We ran HSE06 on In on Hf's site next to Nb on Hf's site in monoclinic HfO2 (space group P21/c) (net spin 1 μB at charge -1 and 2 μB at charge -2, in a metastable form at charge -1) (remark: the pair isn't bound at some charges; such values missed their lab check) and found that its E(q = -1, Req of q = -2) − E(q = -1, Req of q = -1) is 0.91 eV, its S (q = -1, from the q = -2 geometry) is 16, its effective harmonic phonon energy of the q = -1 potential energy curve in the -1/-2 configuration coordinate diagram is 51 meV, its E(q = -2, Req of q = -1) − E(q = -2, Req of q = -2) is 0.88 eV, its S (q = -2, from the q = -1 geometry) is 16 and its effective harmonic phonon energy of the q = -2 potential energy curve in the -1/-2 configuration coordinate diagram is 48 meV. When Ir on Ga's site in Ga7AlAs8 (space group F-43m) (an ordered alloy, on the 4a site with 4 As neighbours at a mean 2.46 Å) is calculated with HSE06 (remark: a charge may not be stable), the q_max (stable charge states) is 2 e. We ran PBEsol ΔSCF on r2SCAN geometries on an Y–O defect pair (Y_{Al}–O_{i}) in α-aluminium oxide (charge 0, atom: Y with 7 O at 2.08 to 2.36 Å, part of the defect) (remark: such values missed their lab check, which had only other elements) and found that its Y 3d core-level shift with respect to Y_Al in the 0 charge state is -0.15 eV. We ran r2SCAN on Sn_In at the P core of the 90° Shockley partial dislocation in cubic indium monophosphide (space group No. 216) (Burgers vector 1/6⟨112⟩, line along ⟨110⟩, glide plane (111), core structure: glide set, with the double-period reconstruction, one defect per 16.7 Å of line) (remark: not checked against measurements; includes the potential of a charged line, which depends on the cell) and found that its (+1/-1) transition level above the bulk valence band maximum for the defect at the dislocation core is 0.73 eV. We ran DD-PBE0 on interstitial H in amorphous SnO2 (156-atom sample no. 2, Fermi level at the conduction band minimum, against ½H2) (remark: a learned potential made the glass; not checked against measurements; includes a lasting rearrangement of the glass) and found that its minimum E_form over sites (q = -1, hydroxyl next to 2 trapped electrons) is -1.08 eV. When N on O's site near the interface of SiO2 on Si(001) (site in the amorphous SiO2 film, 0.5 Å off interface 2, CN = 2 (Si)) is calculated with HSE06 (remark: one site in one model), the total spin magnetic moment (q = -1) is 0.00 μB, the closest-neighbor bond length of the N atom, to Si, charge state -1 is 1.631 Å and the Q(N) from IAO analysis, charge state -1 is -1.18 e. We ran rev-vdW-DF2//r2SCAN+rVV10 on the etch step (*Ge)(*GeH)GeI2 + I(g) → (*GeH)GeI3 + *Ge• (I• breaking the Ge-Ge back bond; once the site has reacted with 1 HI) on Ge(110), with one H on each top Ge atom (1.36 nm² cell) (remark: not checked against measurements; without the halogen atom's spin-orbit coupling) and found that its ΔE from the separated reactants to the product is -2.07 eV. When Cd at the Si position in α-quartz silicon(IV) oxide (charge +2, spin 2, about C2 symmetry, nucleus: Si with 4 O at 1.58 to 1.68 Å, 1.68 Å from the atom with the most spin, mean of 4 alike) is calculated with HSE06 (remark: a lower, rearranged state exists; the ground state is unsure; the isotropic part lacks core polarization), the isotropic ²⁹Si hyperfine parameter A_iso is 8.37 MHz and the A_dip(²⁹Si) (A∥ = A_iso + 2A_dip) is -0.24 MHz. When an As–S defect pair (As_{Ga}–S_{As}) in zinc-blende gallium monoarsenide (charge +1, C3v symmetry, atom: the defect's S, with 3 Ga as neighbours) is calculated with r2SCAN, the ωE (stiffest axis, all other atoms clamped) is 291 cm^-1, the middle principal Einstein frequency of the atom with the rest of the lattice held fixed is 291 cm^-1 and the Einstein wavenumber along the softest principal axis (all other atoms fixed) is 167 cm^-1. We ran r2SCAN ΔSCF on r2SCAN+rVV10 geometries on a Sc atom (bonded to H and 11 C, and to Cu of the surface) of intact adsorbed ScCp3 on bare Cu(111) surface (surface coverage 1.14 nm⁻²) (remark: not checked against measurements; partly dissociated, with a bond stretched by over 18%; less sure for a transition metal in a compound) and found that its core-level Sc 2p3/2 binding-energy shift (relative to Sc bonded to 15 C in gaseous ScCp3, after adding the adsorbate-free surface's work function) is -1.36 eV, its initial-state part of the Sc 2p3/2 shift (relative to Sc bonded to 15 C in gaseous ScCp3, after adding the adsorbate-free surface's work function) is 1.25 eV and its final-state (screening) part of the Sc 2p3/2 shift (relative to Sc bonded to 15 C in gaseous ScCp3, after adding the adsorbate-free surface's work function) is -2.61 eV. When an O atom (neighbours Zn at 2.06 Å (which has 4 O), In at 2.12 Å (5 O), In at 2.17 Å (6 O), In at 2.37 Å (6 O)) in amorphous indium zinc oxide with an atomic In:Zn ratio of 2:1 (sample 6, generated by quenching, no defect introduced, smeared by 1 eV, energy axis anchored to the peak position measured for ZnO) is calculated with LAK with a full core hole on r2SCAN geometries (remark: such values missed their lab check; a learned potential made the glass), the O K-edge onset energy (σ = 0.25 Mb) is 531.49 eV, the spectral centroid Ec of the oxygen K-edge absorption in the range 528 to 548 eV is 538.20 eV, the 1st peak energy in O K-XANES (of 4 peaks) is 533.3 eV, the hν at the 2nd of 4 O K-edge absorption maxima is 536.9 eV, the O K-edge absorption peak energy (3rd of 4 peaks) is 541.8 eV and the X-ray absorption peak energy Ep (O K edge, 4th of 4 peaks) is 545.4 eV. We ran r2SCAN on Cr at the Al position in B3 aluminium arsenide (most stable geometry for each charge state) (remark: not checked against measurements) and found that its triply degenerate eigenvalue of the elastic dipole tensor (q = +1, EF = Ev, > 0 for dilatation of the crystal) is -0.4 eV. We ran DD-PBE0 on HSE06 geometries on a substitutional Cl impurity in c-elemental silicon (charge 0, spin 1/2, about C1 symmetry, nucleus: Si with 4 Si at 2.35 to 2.36 Å, 3.63 Å from the atom with the most spin) (remark: may be spin-contaminated; the isotropic part lacks core polarization) and found that its isotropic ²⁹Si hyperfine parameter A_iso is -35.3 MHz and its A_dip(²⁹Si) (A∥ = A_iso + 2A_dip) is -2.89 MHz. We ran r2SCAN on an interstitial Mn atom in porous organosilicate glass (SiCOH) with two methyls per three Si atoms (q = +1, average of the lowest-energy sites of the cells) (remark: the glass is a bond-switching model) and found that its Bader charge of Mn is 0.89 e and its total magnetic moment is 6 μB. When an O atom (bonded to 2 In and 2 Ga; to 1 In and 2 Ga without the defect; 3.98 Å from the defect) at an O vacancy (charge +2; the missing O was bonded to 1 In and 2 Ga; nearest metals In at 1.9 Å, Ga at 2.2 Å, Ga at 2.7 Å, Ga at 3.4 Å and Ga at 3.5 Å) in amorphous In-Ga-Zn oxide (In:Ga:Zn = 3:2:1) is calculated with r2SCAN (remark: not checked against measurements; a learned potential made the glass; includes a lasting rearrangement of the glass; without the cell's charged background, about 0.2 eV higher per unit of positive charge; with the core hole its sign may differ), the O 1s binding energy shift in the initial-state approximation, relative to the O mean in the pristine film is -0.02 eV and the O 1s binding energy shift in the initial-state approximation, relative to the same atom without the defect is 0.48 eV. When the etch step *ZnF + HF(g) → *ZnF-F + H (on 1 O), where F is shared with Zn (HF splitting its H-F bond; once the site has reacted with 1 HF) on pristine wurtzite ZnO(10-10) (A_cell = 1.34 nm²) is calculated with transition-state theory on RPBE//r2SCAN+rVV10 (remark: not checked against measurements; a barrierless path may exist; a higher saddle may lie on the way; a lower path may exist), the log₁₀ of the barrier-crossing rate (s⁻¹ per free site) from the gas phase at 600 °C and 1 Torr is 2.7, the log₁₀ of the surface reaction rate constant k (s⁻¹) from the adsorbed state at 25 °C is 2.1, the log₁₀ of the surface reaction rate constant k (s⁻¹) from the adsorbed state at 250 °C is 6.7 and the log₁₀ of the surface reaction rate constant k (s⁻¹) from the adsorbed state at 600 °C is 9.2. When the aqueous conversion of [Cu(C6H18N4)(H2O)]²⁺ (square pyramidal, doublet, ligand bound by 4 amine N) to [Cu(C6H18N4)]²⁺ (square planar, doublet, ligand bound by 4 amine N) (balanced by liquid water; ligand, in any protonation state: triethylenetetramine) is calculated with PBE0-D3(BJ)/SMD//B3LYP-D4 with no outer waters (remark: not checked against measurements), the standard Gibbs energy change at 25 °C is 2.5 kJ mol⁻¹. When the aqueous cleavage of the Si-Si bond of SiH(SiH3)2-SiH3 (a cluster model of silicon) by HF (1 further explicit water, etchant at 1 mol/L, associative path) is calculated with LC-ωPBE-D3(BJ)/SMD//B3LYP-D4 (remark: this method missed its lab check), the effective activation Gibbs energy at 25 °C (maximum rise above the lowest preceding minimum, reactants included) is 176.0 kJ mol⁻¹ and the per-bond log10 TST rate (rate in s⁻¹) for 1 M etchant at T = 25 °C is -18.0. We ran r2SCAN on cubic scandium trialuminide (space group No. 221) (L12 structure, hydrostatic tension of 2 GPa held constant, [100] uniaxial tension, other stresses relaxed, stress and strain zeroed at the hydrostatic state) (remark: past the first instability in r2SCAN) and found that its frequency of the softest non-translational phonon mode in a small supercell under 12.5% tensile strain (negative values denote imaginary modes) is -0.59 THz, its frequency of the softest non-translational phonon mode in a small supercell under 15% tensile strain (negative values denote imaginary modes) is -2.58 THz and its frequency of the softest non-translational phonon mode in a small supercell under 22.5% tensile strain (negative values denote imaginary modes) is -4.76 THz. When a Zr atom (bonded to 5 O at 1.92 to 2.28 Å; 1.8 Å from the defect's centre; 4.5 Å into the amorphous ZrO2 from the interface) at an O vacancy (charge 0; 5.7 Å into the amorphous ZrO2 from the interface) in a stack of a-ZrO2 on a-Al2O3 is calculated with HSE06 (remark: one small model of the interface; includes a wider rearrangement of the stack), the q_Zr (IAO, ground state) is 1.34 e. We ran harmonic transition-state theory on r2SCAN+rVV10//rev-vdW-DF2 on BH3* decomposition to BH2* and H* on the (110) face of molybdenum carrying 2.3 acetylacetonate groups per square nanometer (1.75 nm² cell, acac: acetylacetonate) (remark: the same calculation in rev-vdW-DF2 missed its lab check on clean surfaces' barriers; the layer has a lower arrangement that the search missed; the barrier may be too high, as the path starts above the reactants' lowest state; any barrier to entering the layer is left out) and found that its log10 of the unblocked reaction probability per gas-surface encounter at 300 °C (no blocking by the layer) is 0.0. When an In atom (with a share of the trapped electrons; neighbours O at 2.07, 2.12, 2.14 and 2.16 Å; nearest metal In at 3.02 Å; 1.91 Å from the defect) at an O vacancy (charge 0; the missing O was bonded to 2 In and 2 Zn; nearest metals In at 1.8 Å, In at 1.9 Å, Zn at 2.0 Å, Zn at 2.6 Å and Ga at 3.7 Å) in amorphous In-Ga-Zn oxide (In:Ga:Zn = 5:1:6) is calculated with r2SCAN ΔSCF (remark: not checked against measurements; a learned potential made the glass), the In 3d chemical shift in binding energy, referenced to the average of all In sites in the defect-free film is 0.11 eV. When the reaction NiCp(NO)(g) + 2 SiH3N(CH3)2(g) → NiSi2(s) + 3/5 CpH(g) + C2H2(g) + 3 HCN(g) + CO(g) + 36/5 H2(g) is calculated with ωB97M(2) with measured sublimation enthalpies and rev-vdW-DF2's formation energy of the solid (remark: the same calculation in ωB97M-V missed its lab check), the ΔH_rxn(298 K) is 5.01 eV. When Al(N(CH3)2)2Cp adsorbed on Al-terminated Ni2Al3(10-11) is calculated with detailed balance with unit sticking on optB88-vdW//rev-vdW-DF2 (remark: the same calculation in rev-vdW-DF2 missed its lab check on binding energies; an adsorbate's ring lies on the surface, and has nearly left its metal), the log10 of the desorption rate constant in s⁻¹ at 200 °C is -13.7, the log10 of the desorption rate constant in s⁻¹ at 300 °C is -7.4 and the log10 of the desorption rate constant in s⁻¹ at 400 °C is -3.0. When GeH3-SiH3 + NH4⁺/F⁻ (aqueous Ge–Si cleavage, SiGe cluster model) (microsolvated by 3 additional H2O, c(preassociated etchant) = 1 mol/L, direct path without an adduct) is calculated with r2SCAN-D4/SMD//B3LYP-D4 (remark: this method missed its lab check; in ωB97M-V/SMD it lies below a neighboring minimum, so is no barrier from that side), the ΔG(TS3, H transfer) vs. separated reactants at 25 °C is 149.9 kJ mol⁻¹. We ran HISS on an Al vacancy near the interface of SiO2 on the polar faces of Al0.25Ga0.75N (0.6 Å into the Al0.25Ga0.75N from interface 1, the metal face, (0001), of Al0.25Ga0.75N against SiO2, at a site bonded to 3 N + 1 O, Fermi level at the VBM of Al0.25Ga0.75N, against fcc Al) (remark: one site in one model; a broken-symmetry spin state; a hybrid's energy for a metal is a doubtful reference; not checked against measurements) and found that its formation energy for a defect charge of 0 is 7.84 eV. When Fe interstitial migration in hexagonal zirconium boride (space group No. 191) is calculated with r2SCAN (remark: not checked against measurements; may not be converged with the cell's size), the solution energy at the highest saddle point, relative to bulk Fe is 8.85 eV. When a Ga atom (bonded to 4 O; 2.91 Å from the defect) at an O vacancy holding one H (charge -1; as H on metal; the missing O was bonded to 2 In and 2 Zn; nearest metals In at 1.4 Å, In at 2.3 Å, Zn at 2.4 Å, Zn at 3.1 Å and Zn at 3.1 Å) in In-Ga-Zn oxide (amorphous, 2:1:3 metal atomic ratio) is calculated with r2SCAN (remark: such values missed their lab check; a learned potential made the glass; it may ionize in a larger cell; metals trap two of the electrons, and in HSE06 such forms are almost never as stable as charge +1), the ⁷¹Ga C_Q is 19.5 MHz and the η (EFG) is 0.80. We ran PW6B95-D3(BJ)//ωB97X-D3(BJ) on the gas-phase reaction between WO2Cl2 and HBr yielding the addition product WO(OH)BrCl2 (remark: not checked against measurements) and found that its heat of reaction ΔH at 298 K is -39.3 kJ mol⁻¹. We ran r2SCAN on bromine trapped by the aluminum vacancy in tetragonal titanium monoaluminide (space group No. 123) (remark: not checked against measurements; run without spin, though r2SCAN would give the crystal moments) and found that its log10 of the vacancy concentration per host atom required to trap 50% of the Br at 100 °C is -65.0, its log10 of the vacancy concentration per host atom required to trap 50% of the Br at 400 °C is -36.7 and its log10 of the vacancy concentration per host atom required to trap 50% of the Br at 800 °C is -23.6. When CH2C(O)CCO adsorbed on O-precovered Ir(211) with 3.7 O atoms per nm² (slab cell with a surface area of 1.09 nm²) is calculated with rev-vdW-DF2, the q_Bader(ads) is -0.65 e, the ΔWF on adsorption is -0.13 eV and the highest adsorbate normal-mode frequency (harmonic approximation) is 3115 cm^-1. When an O atom taking the place of an N dangling-bond atom backed by two Si and one Ga, near the interface of Si3N4 deposited on polar-face Al0.25Ga0.75N (1.4 Å into the a-Si3N4 layer from interface 1 with the (0001) metal face of Al0.25Ga0.75N) is calculated with HSE06 (remark: one site in one model; one charge is only metastable; the glass itself may hold the carrier; the defect moves or rebonds away from this site; this method missed its lab check), the energy of the 0/-1 transition level relative to the valence-band edge of Al0.25Ga0.75N is 4.16 eV.